Computed values

VNiO4 (C2/c) by r²SCAN+U (remark: the magnetic order is undecided) => largest atomic magnetic moment 1.07 Bohr magnetons, spontaneous magnetization 0.17 T, energy of the lowest non-ferromagnetic order relative to the ferromagnetic state 0.6 meV per magnetic atom
V3CrO6 (P1) by r²SCAN+U (remark: the magnetic order is undecided) => largest atomic magnetic moment 2.38 Bohr magnetons, spontaneous magnetization 0.00 T